Relaxed structures from a DFT study of the reaction C2H5* + H* → C2H6(g) (recombinative desorption) at two bonded surface atoms (Ga-C2H5 and P-H) on otherwise clean GaP(110)

They can include metastable forms, forms that only their symmetry keeps from distorting, and reference structures, such as a clean host or a free molecule. Many lattices were held, and may come from another functional. Learned potentials proposed many of the starting structures, and made any amorphous part.

A slab (2 C, 30 Ga, 18 H and 30 P atoms), relaxed in r2SCAN+rVV10 with the first 24 atoms held:
80
Lattice="11.5332 0 0 0 10.8736 0 0 0 25" pbc="T T F"
H 1.922 3.625 6
H 5.767 3.625 6
H 9.611 3.625 6
H 1.922 9.062 6
H 5.767 9.062 6
H 9.611 9.062 6
H 0 0.534 6.114
H 3.844 0.534 6.114
H 7.689 0.534 6.114
H 0 5.97 6.114
H 3.844 5.97 6.114
H 7.689 5.97 6.114
P 0 1.359 7.282
P 3.844 1.359 7.282
P 7.689 1.359 7.282
Ga 1.922 2.718 7.282
Ga 5.767 2.718 7.282
Ga 9.611 2.718 7.282
P 0 6.796 7.282
P 3.844 6.796 7.282
P 7.689 6.796 7.282
Ga 1.922 8.155 7.282
Ga 5.767 8.155 7.282
Ga 9.611 8.155 7.282
P 1.924 4.019 9.211
P 5.768 4.006 9.228
P 9.61 4.013 9.218
Ga 3.852 5.372 9.179
Ga 7.685 5.371 9.177
Ga 11.53 5.371 9.174
P 1.923 9.448 9.218
P 5.768 9.447 9.219
P 9.608 9.451 9.214
Ga 3.847 10.805 9.166
Ga 7.688 10.813 9.179
Ga 11.532 10.807 9.178
P 3.852 1.297 11.09
P 7.689 1.282 11.118
P 11.531 1.283 11.12
Ga 1.918 2.647 11.1
Ga 9.606 2.651 11.12
P 3.847 6.703 11.132
P 7.692 6.706 11.125
P 11.525 6.714 11.114
Ga 1.922 8.069 11.107
Ga 5.771 8.073 11.113
Ga 9.607 8.085 11.109
Ga 5.783 2.663 11.155
P 1.921 4.049 13.013
P 1.919 9.463 13.025
P 5.788 9.465 13.036
P 9.598 9.478 13.022
Ga 3.858 10.782 12.992
Ga 7.685 0.001 13.123
P 5.778 3.965 13.103
P 9.602 4.007 13.061
Ga 3.897 5.367 13.12
Ga 7.664 5.368 13.104
Ga 11.511 5.386 13.091
Ga 11.527 10.818 13.091
Ga 1.778 2.331 14.527
Ga 1.919 7.702 14.525
Ga 9.612 7.73 14.53
Ga 9.576 2.249 14.593
Ga 5.776 7.714 14.554
P 3.875 1.369 14.858
Ga 5.938 2.687 15.112
P 7.702 6.591 15.147
P 11.529 6.583 15.139
P 7.689 1.106 15.179
P 11.511 1.107 15.179
P 3.842 6.597 15.154
H 3.666 0.465 15.928
H 4.844 4.298 16.744
C 5.733 3.663 16.821
H 6.591 4.337 16.916
H 4.783 2.04 17.932
C 5.641 2.716 18.013
H 6.535 2.093 18.106
H 5.525 3.266 18.954

A slab (2 C, 30 Ga, 18 H and 30 P atoms), relaxed in r2SCAN+rVV10 with the first 24 atoms held:
80
Lattice="11.5332 0 0 0 10.8736 0 0 0 25" pbc="T T F"
H 1.922 3.625 6
H 5.767 3.625 6
H 9.611 3.625 6
H 1.922 9.062 6
H 5.767 9.062 6
H 9.611 9.062 6
H 0 0.534 6.114
H 3.844 0.534 6.114
H 7.689 0.534 6.114
H 0 5.97 6.114
H 3.844 5.97 6.114
H 7.689 5.97 6.114
P 0 1.359 7.282
P 3.844 1.359 7.282
P 7.689 1.359 7.282
Ga 1.922 2.718 7.282
Ga 5.767 2.718 7.282
Ga 9.611 2.718 7.282
P 0 6.796 7.282
P 3.844 6.796 7.282
P 7.689 6.796 7.282
Ga 1.922 8.155 7.282
Ga 5.767 8.155 7.282
Ga 9.611 8.155 7.282
P 1.922 4.015 9.217
P 5.766 4.004 9.23
P 9.61 4.012 9.217
Ga 3.85 5.37 9.18
Ga 7.684 5.368 9.174
Ga 11.53 5.37 9.175
P 1.926 9.447 9.218
P 5.766 9.448 9.218
P 9.614 9.456 9.212
Ga 0.004 10.809 9.178
Ga 3.847 10.811 9.174
Ga 7.687 10.81 9.178
P 0.002 1.281 11.123
P 3.849 1.284 11.113
P 7.692 1.285 11.116
Ga 1.925 2.648 11.114
Ga 9.613 2.65 11.118
P 3.847 6.698 11.137
P 7.697 6.726 11.104
P 11.525 6.709 11.119
Ga 1.921 8.062 11.105
Ga 5.766 8.08 11.116
Ga 9.613 8.092 11.107
Ga 5.78 2.654 11.154
P 1.926 4.025 13.049
P 1.899 9.442 13.023
P 5.769 9.471 13.037
P 9.584 9.473 13.027
Ga 3.818 10.782 13.046
Ga 7.672 -0.001 13.111
P 5.817 4.013 13.074
P 9.613 4.012 13.057
Ga 0 5.379 13.102
Ga 3.888 5.371 13.137
Ga 7.7 5.41 13.078
Ga 11.514 10.807 13.089
H 4.34 2.276 14.112
Ga 1.917 7.704 14.548
Ga 9.622 7.729 14.546
Ga 9.598 2.249 14.578
Ga 1.788 2.267 14.551
Ga 5.775 7.725 14.557
P 3.823 1.26 14.992
Ga 6.142 2.827 15.115
P 7.704 6.592 15.143
P 7.704 1.111 15.182
P 11.488 1.081 15.179
P 3.847 6.601 15.168
P 11.531 6.574 15.155
H 4.586 4.024 16.706
C 5.624 3.692 16.808
H 6.231 4.6 16.899
H 5.209 1.859 17.911
C 5.811 2.767 18.005
H 6.853 2.455 18.116
H 5.515 3.263 18.935

A slab (2 C, 30 Ga, 18 H and 30 P atoms), relaxed in r2SCAN+rVV10 with the first 24 atoms held:
80
Lattice="11.5332 0 0 0 10.8736 0 0 0 25" pbc="T T F"
H 1.922 3.625 6
H 5.767 3.625 6
H 9.611 3.625 6
H 1.922 9.062 6
H 5.767 9.062 6
H 9.611 9.062 6
H 0 0.534 6.114
H 3.844 0.534 6.114
H 7.689 0.534 6.114
H 0 5.97 6.114
H 3.844 5.97 6.114
H 7.689 5.97 6.114
P 0 1.359 7.282
P 3.844 1.359 7.282
P 7.689 1.359 7.282
Ga 1.922 2.718 7.282
Ga 5.767 2.718 7.282
Ga 9.611 2.718 7.282
P 0 6.796 7.282
P 3.844 6.796 7.282
P 7.689 6.796 7.282
Ga 1.922 8.155 7.282
Ga 5.767 8.155 7.282
Ga 9.611 8.155 7.282
P 1.922 4.013 9.217
P 5.767 4.013 9.217
P 9.611 4.013 9.217
Ga 0 5.372 9.178
Ga 3.845 5.373 9.179
Ga 7.688 5.372 9.178
P 1.922 9.449 9.217
P 5.766 9.45 9.217
P 9.611 9.449 9.217
Ga 0 10.81 9.179
Ga 3.844 10.81 9.179
Ga 7.688 10.809 9.178
P 0 1.278 11.125
P 3.844 1.277 11.124
P 7.689 1.277 11.122
Ga 1.922 2.646 11.114
Ga 5.767 2.646 11.115
Ga 9.61 2.645 11.114
P 0 6.709 11.125
P 3.844 6.711 11.126
P 7.689 6.713 11.124
Ga 1.921 8.08 11.113
Ga 5.765 8.081 11.113
Ga 9.612 8.08 11.112
P 1.924 4.019 13.045
P 5.768 4.02 13.039
P 9.609 4.02 13.045
P 1.923 9.462 13.036
P 5.766 9.466 13.035
P 9.613 9.464 13.034
Ga 0 5.379 13.11
Ga 3.847 5.382 13.113
Ga 7.687 5.386 13.11
Ga 0.001 10.822 13.108
Ga 3.843 10.826 13.109
Ga 7.69 10.826 13.107
Ga 1.927 2.271 14.568
Ga 5.772 2.302 14.604
Ga 9.615 2.272 14.569
Ga 1.923 7.715 14.557
Ga 5.768 7.721 14.557
Ga 9.624 7.721 14.555
P 0.003 1.135 15.165
P 3.846 1.135 15.161
P 7.693 1.131 15.16
P 0.004 6.575 15.162
P 3.846 6.584 15.161
P 7.696 6.594 15.154
H 6.123 4.099 16.179
C 5.942 3.88 17.246
H 5.395 2.936 17.339
H 5.277 4.68 17.584
H 7.897 3.035 17.669
H 7.801 4.788 17.884
C 7.254 3.851 18.011
H 7.079 3.703 19.08

A slab (2 C, 30 Ga, 18 H and 30 P atoms), relaxed in r2SCAN+rVV10 with the first 24 atoms held:
80
Lattice="11.5332 0 0 0 10.8736 0 0 0 25" pbc="T T F"
H 1.922 3.625 6
H 5.767 3.625 6
H 9.611 3.625 6
H 1.922 9.062 6
H 5.767 9.062 6
H 9.611 9.062 6
H 0 0.534 6.114
H 3.844 0.534 6.114
H 7.689 0.534 6.114
H 0 5.97 6.114
H 3.844 5.97 6.114
H 7.689 5.97 6.114
P 0 1.359 7.282
P 3.844 1.359 7.282
P 7.689 1.359 7.282
Ga 1.922 2.718 7.282
Ga 5.767 2.718 7.282
Ga 9.611 2.718 7.282
P 0 6.796 7.282
P 3.844 6.796 7.282
P 7.689 6.796 7.282
Ga 1.922 8.155 7.282
Ga 5.767 8.155 7.282
Ga 9.611 8.155 7.282
P 1.923 4.02 9.21
P 5.767 4.005 9.229
P 9.609 4.012 9.218
Ga 3.852 5.371 9.178
Ga 7.684 5.37 9.176
Ga 11.529 5.37 9.172
P 1.922 9.448 9.217
P 5.769 9.446 9.219
P 9.608 9.45 9.214
Ga 3.848 10.803 9.165
Ga 7.688 10.813 9.179
Ga 11.53 10.807 9.176
P 3.852 1.295 11.089
P 7.689 1.282 11.118
P 11.531 1.282 11.119
Ga 1.918 2.645 11.096
Ga 9.607 2.65 11.12
P 3.846 6.703 11.131
P 7.692 6.703 11.125
P 11.524 6.712 11.113
Ga 1.92 8.066 11.105
Ga 5.771 8.07 11.112
Ga 9.605 8.083 11.109
Ga 5.782 2.662 11.156
P 1.92 4.046 13.012
P 1.918 9.46 13.024
P 5.788 9.463 13.034
P 9.596 9.476 13.021
Ga 3.857 10.778 12.99
Ga 7.684 0 13.122
P 5.776 3.964 13.104
P 9.601 4.006 13.062
Ga 3.895 5.365 13.118
Ga 7.664 5.366 13.106
Ga 11.511 5.385 13.091
Ga 11.526 10.814 13.088
Ga 1.779 2.328 14.527
Ga 1.916 7.701 14.526
Ga 9.61 7.729 14.531
Ga 9.578 2.246 14.591
Ga 5.773 7.713 14.552
P 3.876 1.366 14.855
Ga 5.938 2.685 15.113
P 7.699 6.591 15.147
P 11.527 6.581 15.14
P 7.69 1.105 15.177
P 11.512 1.103 15.176
P 3.84 6.595 15.154
H 3.667 0.462 15.925
C 5.724 3.652 16.827
H 4.808 4.247 16.768
H 6.554 4.363 16.911
H 4.868 1.983 17.947
C 5.694 2.699 18.018
H 6.618 2.117 18.095
H 5.568 3.241 18.961
